1. tungsten selenide WSe₃ (Pm3̄m): rev-vdW-DF2 average volume per atom 29.9 Å^3/atom